Formula & Space group & Case & Theory & Remark & Result \\
\hline
SrMg$_{2}$InSn & I4mm & +3.6% [110]/[001] shear strain & PET-OMAD-S (machine-learned potential) & without LO-TO splitting & highest optical phonon frequency at Γ 232 cm-1 \\
HfNb2N & P4/nmm & +2% biaxial strain in the (001) plane & r2SCAN meta-GGA & - & lattice parameter a 3.342 Å; unit-cell edge length c 11.03 Å; density 10.20 g/cm3; average nearest-neighbour interatomic distance 2.311 Å; minimum first-shell distance around N 2.141 Å; distance from nitrogen to the furthest atom in its first coordination sphere 2.365 Å \\
In$_{2}$AuAg & Fm-3m & at the lattice parameters of Mg$_{2}$AuAg & HSE06 hybrid DFT & - & electronic DOS in a window of about ±0.2 eV centered on the Fermi energy 0.351 states/eV per atom \\
Ag$_{2}$HgGeS$_{4}$ & I-42m & - & v2-sregTM & - & average electron effective mass 0.10 m_e \\
aluminum phosphide & P4$_{2}$/mnm & - & r2SCAN meta-GGA & - & G$_{H}$ 35.73 GPa; polycrystalline Young's modulus (Hill) 93.83 GPa; C$_{11}$ 112.5 GPa; C$_{12}$ 67.21 GPa; C$_{13}$ 56.83 GPa \\
Ba$_{3}$PbSn$_{2}$O$_{9}$ & P-3m1 & - & HSE06 hybrid DFT & - & calculated smallest valence-to-conduction band gap at the same k-point 1.682 eV \\
Sc2ZrGa & P4/mmm & - & DFT (PBEsol) & - & basal-plane resistivity scaling figure of merit (ρ$_{0λ}$) 10.41 10⁻¹⁶ Ω m²; ρλ product along [001] 18.02 10⁻¹⁶ Ω m²; ν (Hill average) 0.256; longitudinal wave velocity of the polycrystalline aggregate 5.282 km/s; speed of sound (shear waves, polycrystal) 3.024 km/s; Debye temperature (elastic) 365.4 K \\
ordered Pt$_{3}$Si$_{0.5}$Ge$_{0.5}$ & I-42m & - & r2SCAN meta-GGA & - & formation enthalpy -0.4 eV per atom \\
CdAlAsO & Pca2$_{1}$ & - & BLYP & - & average electron effective mass 0.11 m_e \\
Ti2CuGe & P4/mmm & - & r2SCAN meta-GGA & - & density 6.555 g/cm3; average nearest-neighbour interatomic distance 2.731 Å; lattice parameter a 3.942 Å; unit-cell edge length c 3.781 Å; ⟨d⟩ from the Ge site to its 12 NNs 2.750 Å \\
PbSi$_{3}$Ge$_{4}$ & P3m1 & - & DFT (PBEsol) & - & formation enthalpy 0.2 eV per atom \\
BaFe$_{2}$O$_{6}$ & P-31m & - & PET-OMat-S (machine-learned potential) & not the ground state & compression modulus 88 GPa \\
TiV$_{2}$Mn$_{3}$ & P4/mmm & - & SevenNet-0 (machine-learned potential) & - & volume per atom 12 Å³ per atom \\
Pb2Fe2OS2F2 & I4/mmm & - & BEEF-vdW & - & net spin moment 0.9 Bohr magnetons per atom \\
WC-type zirconium monosulfide & - & under biaxial strain of +2% in the (10-10) plane, other dimensions fixed & DFT-LDA & - & electronic DOS in a window of about ±0.2 eV centered on the Fermi energy 0.119 states/eV per atom; strain-induced change in total energy 15.38 meV per atom; avg. in-plane stress (+ = tension) 7.129 GPa \\
Ca$_{2}$Li$_{3}$Ga & Cm & - & optB88-vdW & doubtful: it includes the strain energy of another functional's geometry & formation enthalpy -0.2 eV per atom \\